First-principles data

thermal ALD of Ru on Ru(10-11) from Ru(tmm)(CO)3, then H2, doses: 10 Pa for 2 s then 100 Pa for 10 s, with 5 s purges, tmm: trimethylenemethane by a mean-field microkinetic model on optB88-vdW//rev-vdW-DF2 (worse than guessing on published processes) (remark: this model missed its lab check; the model has no sink for the precursor's carbon, so any that stays limits growth; no growth of Ru, with solid C favoured; that may be false, as this functional puts deposition too far uphill) -> net Ru growth per cycle (100 °C) 0.00 atoms/nm², net Ru growth per cycle (300 °C) 0.078 atoms/nm²